DFT results

the reaction CH3N* → CH2N* + H* on Cu(111) was studied in optB88-vdW//rev-vdW-DF2 (remark: not checked against measurements), where its reaction energy (each species adsorbed separately) equals 0.36 eV.

the surface reaction cyclo[C(CH3)(O)CHCHCHCHCH](a) → CH3C(O)CHCHCHCHCH(a) on the Mo(110) facet was studied in RPBE//rev-vdW-DF2, where its activation barrier from the adsorbed reactant equals 0.54 eV.

an adlayer of MeCp on Si-terminated ZrSi2(021) (axes c < a < b) (A = 1.53 nm²) was studied in RPBE//rev-vdW-DF2 (remark: not checked against measurements), where its mean formation energy per adsorbate (0.7 per nm², against CH4(g) and H2(g)) equals 7.20 eV, its mean formation energy per adsorbate (1.3 per nm², against CH4(g) and H2(g)) equals 7.24 eV, its mean formation energy per adsorbate (2.0 per nm², against CH4(g) and H2(g)) equals 7.38 eV, its mean formation energy per adsorbate (2.6 per nm², against CH4(g) and H2(g)) equals 7.57 eV, its mean formation energy per adsorbate (3.3 per nm², against CH4(g) and H2(g)) equals 7.76 eV and its mean formation energy per adsorbate (3.9 per nm², against CH4(g) and H2(g)) equals 7.94 eV.

Within LAK on r²SCAN geometries, a Zn atom (bonded to 4 O at 1.89 to 2.08 Å) in amorphous InGaZnO4 of low density (4.75 g/cm³) (defect-free, quenched sample 7) (remark: such values missed their lab check; a learned potential made the glass) is found to have a quadrupole coupling C_Q of ⁶⁷Zn of 24.5 MHz.